Computed values

Task: estimate the DD-PBE0 result for one added water molecule (whole or as two hydroxyls) in amorphous In-Zn oxide (In:Zn = 1:3) (mean over sites beside voids) (remark: a learned potential made the glass; not checked against measurements, and a related check on crystals missed; the sites that gave a value needn't be typical).
Answer: energy as two hydroxyls less that as the whole molecule -0.43 eV

Task: estimate the DD-RSH-CAM result for Co at the Cd position in hawleyite (cadmium monosulfide) (remark: this method missed its lab check).
Answer: only stable charge 0.00 e

Task: estimate the scalar-relativistic r²SCAN result for the isolated neutral H–Se diatomic system (lowest electronic state found).
Answer: highest occupied orbital energy (0.25 Å apart) -7.32 eV, highest occupied orbital energy (0.3 Å apart) -7.30 eV, highest occupied orbital energy (0.35 Å apart) -7.26 eV, highest occupied orbital energy (0.4 Å apart) -7.18 eV, highest occupied orbital energy (0.45 Å apart) -7.06 eV and highest occupied orbital energy (0.5 Å apart) -6.93 eV

Task: estimate the DFT (r2SCAN) result for an O atom (bonded to 3 In and 1 Zn at 2.01 to 2.35 Å) in amorphous ternary oxide containing indium and zinc in a mole ratio of 5 to 1 (defect-free, quenched sample 1) (remark: such values missed their lab check; a learned potential made the glass).
Answer: quadrupole coupling C_Q of ¹⁷O -1.83 MHz and field-gradient asymmetry η 0.42

Task: estimate the HISS result for N on O's site in amorphous In-Ga-Zn oxide (In:Ga:Zn = 4:1:1) (at an O site originally bonded to In at 2.04 Å, In at 2.09 Å, In at 2.12 Å) (remark: a learned potential made the glass; not checked against measurements, and a related check on crystals missed; a single hole may be bound too weakly; one site in one model).
Answer: transition level below conduction band (+1/0) 1.33 eV, transition level below conduction band (0/-1) 0.20 eV, transition level above valence band (+1/0) 1.88 eV and transition level above valence band (0/-1) 3.00 eV

Task: estimate the optB88-vdW//rev-vdW-DF2 result for SiH3OC(CF3)(CHC(CF3)(O))(ads) → SiH2OC(CF3)(CHC(CF3)(O))(ads) + H(ads) on Rh(111) (remark: the same calculation in rev-vdW-DF2 missed its lab check; it probably has a faster way to split; no saddle was found on the path; a reactant or product has no intact minimum; further bonds break past the saddle).
Answer: energy of the proposed path's top relative to the gas-phase reactant -0.50 eV

Q: What does TASK give for oxygen vacancy with incorporated nitrogen near the interface between amorphous HfO2 and the amorphous InGa3Zn2O8 beneath it (0.2 Å into the amorphous HfO2 from interface 1) (remark: one site in one model; a metastable level in HSE06; includes a wider rearrangement of the stack; the same calculation in HSE06 missed its lab check)?
A: The transition level above valence band of amorphous InGa3Zn2O8 (0/-1) is 1.41 eV.

Task: estimate the r²SCAN-D4//ωB97X-D3(BJ) result for the gas-phase ion-pair formation e⁻ + AlH2(OtBu) → AlH(OtBu)⁺ (rearranged) + H⁻ + e⁻ (remark: not checked against measurements).
Answer: thermochemical threshold energy at 0 K 9.38 eV

Q: What does r²SCAN+rVV10//rev-vdW-DF2 give for the dissociation of adsorbed CHCHO into adsorbed C2H2 and O on Mo(110) (remark: the same calculation in rev-vdW-DF2 missed its lab check; the top lies below the separated reactants or products)?
A: The activation barrier from the adsorbed reactant is -0.03 eV.

Task: estimate the hybrid DFT (HSE06) result for C at the O position in baddeleyite-type hafnium(IV) oxide (charge -1, spin 1/2, on the O site with 4 Hf at a mean 2.20 Å, about C1 symmetry, nucleus: Hf with 6 O at 2.08 to 2.24 Å and 1 C at 2.20 Å, 2.2 Å from the atom with the most spin) (remark: this charge is never the stable one).
Answer: net spin on the atom (in its Voronoi cell) -0.001 electrons, net s spin on the atom (in its PAW sphere) -0.001 electrons, net p spin on the atom (in its PAW sphere) -0.001 electrons and net d spin on the atom (in its PAW sphere) -0.003 electrons

Task: estimate the HSE06-D3(BJ)//r²SCAN+rVV10 result for the reaction CH3(g) + H* → CH4(g) (abstraction by a radical) at a surface C atom at a step's edge on H-passivated 4H-SiC(0001) surface with bilayer steps (2.62 nm² cell) (remark: not checked against measurements).
Answer: adsorption energy before reaction (negative if bound) -0.19 eV, reaction energy (from the separated reactants to the separated products) -0.26 eV, reaction energy (from the separated reactants to the adsorbed products, before desorption) -0.44 eV and desorption energy of the gaseous product 0.18 eV

Task: estimate the CCSD(T)//ωB97X-D3(BJ) result for the gas-phase dissociative electron attachment e⁻ + SnMe3Cl → SnMe3⁻ + Cl (remark: not checked against measurements).
Answer: thermochemical threshold energy at 0 K 2.64 eV

Task: estimate the HSE06 on r²SCAN geometries result for an O atom (bonded to 1 Ga and 2 Zn; to 1 Ga and 3 Zn without the defect; 3.32 Å from the defect) at an O vacancy (charge +2; the missing O was bonded to 1 In, 2 Ga and 1 Zn; nearest metals Ga at 2.1 Å, Ga at 2.2 Å, In at 2.7 Å, Ga at 3.0 Å and Zn at 3.1 Å) in a-InGaZnO (In:Ga:Zn = 2:1:1) (remark: such values missed their lab check; a learned potential made the glass; includes a lasting rearrangement of the glass).
Answer: quadrupole coupling C_Q of ¹⁷O 5.59 MHz

Q: What does PBEsol on HSE06 geometries give for Ge at the Si position in alpha-quartz silicon(IV) oxide (P3221) (charge -1, spin 1/2, about C1 symmetry, nucleus: O with 1 Si at 1.59 Å and 1 Ge at 1.80 Å, 1.8 Å from the atom with the most spin) (remark: a lower, rearranged state exists)?
A: The isotropic ¹⁷O hyperfine coupling a is -47.8 MHz, the axial ¹⁷O hyperfine coupling b (A∥ = a + 2b) is -4.88 MHz, the quadrupole coupling eQVzz/h of ¹⁷O is -5.57 MHz and the net spin on the atom (in its Voronoi cell) is 0.034 electrons.

Task: estimate the r²SCAN+rVV10 result for AlHMe2 adsorbed on Si0.5Ge0.5(100)-(2×1), with one H on each dimer atom (coverage 0.82 per nm², intact) (remark: one random arrangement of the alloy).
Answer: net Bader charge on the adsorbate 0.03 e and vacuum level shift on adsorption 0.04 eV

Q: What does DFT (r2SCAN) give for an O atom (bonded to 3 Ga; 2.74 Å from the defect) at an O vacancy holding two H (charge 0; as two H on metals; the missing O was bonded to 1 In and 2 Ga; nearest metals Ga at 2.1 Å, Ga at 2.4 Å, In at 2.5 Å, Ga at 2.9 Å and Ga at 3.3 Å) in a-InGaZnO (In:Ga:Zn = 1:4:1) (remark: such values missed their lab check; a learned potential made the glass)?
A: The quadrupole coupling C_Q of ¹⁷O is 5.43 MHz and the field-gradient asymmetry η is 0.40.

Task: estimate the hybrid DFT (HSE06) result for wurtzite GaN with Ca on 16.7% of the cation sites and Ge on 16.7% of the cation sites (stress-free, one quasi-random Ga32Ca8Ge8N48 cell) (remark: not checked against measurements).
Answer: static permittivity perpendicular to c (at fixed strain) 10.30 and static permittivity along c (at fixed strain) 11.38

Task: estimate the RPBE-D3//r²SCAN+rVV10 result for atomic Cl adsorbed on bare β-Si3N4(10-10) (coverage 0.76 per nm²) (remark: not checked against measurements).
Answer: adsorption energy (negative if bound) -4.61 eV and adsorption energy (against half a free Cl2 molecule) -3.31 eV

Task: estimate the rev-vdW-DF2//r²SCAN+rVV10 result for the etch reaction ZrF4(s) + NH3(g) → ZrF4(NH3)(g) of ZrF4 bulk (C2/c) (remark: only r2SCAN+rVV10 has a lab check's verdict).
Answer: overall reaction energy per atom removed 0.96 eV

Task: estimate the transition-state theory on r²SCAN+rVV10 result for the reaction Ru(chd)(CO)3 → C9H7O3Ru* + H* (by C-H scission; Ru(chd)(CO)3 = tricarbonyl(1,3-cyclohexadiene)ruthenium) on bare Pt(111) slab (1.07 nm² cell, gas at 10 Pa) (remark: this method missed its lab check on sticking probabilities; its electronic state is in doubt; other bonds change too; with estimated vibrations).
Answer: log10 of the reverse rate constant in s⁻¹ (250 °C) 2.9

Q: What does r²SCAN-D4//ωB97X-D3(BJ) give for the gas-phase ligand exchange SiCl(CH3)3 + AlCl3 → SiCl2(CH3)2 + Al(CH3)Cl2 (remark: not checked against measurements)?
A: The reaction enthalpy at 298 K is 39.6 kJ/mol.

Q: What does hybrid DFT (HSE06) give for hcp Zn (P63/mmc) (remark: not checked against measurements)?
A: The product ρλ of resistivity and mean free path (constant mean free path, along a) is 10.5 ×10⁻¹⁶ Ω m², the product ρλ of resistivity and mean free path (constant mean free path, along c) is 7.82 ×10⁻¹⁶ Ω m² and the product ρλ of resistivity and mean free path (constant mean free path, averaged over directions) is 9.45 ×10⁻¹⁶ Ω m².

Q: What does B2GP-PLYP-D3(BJ)//ωB97X-D3(BJ) give for the gas-phase dissociative electron attachment e⁻ + ZnEtF → ZnF + C2H5⁻ (remark: not checked against measurements)?
A: The thermochemical threshold energy at 0 K is 3.28 eV.

Q: What does HSE06 ΔSCF on r²SCAN+rVV10 geometries give for a C atom (in C2H5O; bonded to 2 H, O and C) of reacted EtOH (split into C2H5O (on Zn) and H (on O)) on hydroxylated w-ZnO(0001) with a bridging OH coverage of 5.6 nm⁻² (coverage 0.92 per nm²) (remark: the slab has an unscreened polarization field; the slab's own field lowers the top's lines by roughly 0.2 eV against the substrate's; other products may be lower)?
A: The core-level C 1s binding energy (from the vacuum level of the adsorbate-free surface, calibrated to one measured line) is 289.49 eV.